Simulation summary

## tetragonal CdSiBi2 (I-42d)
r2SCAN+SOC results
remark: doubtful: it includes the strain energy of another functional's geometry
formation energy from the elements: 0.23 eV/atom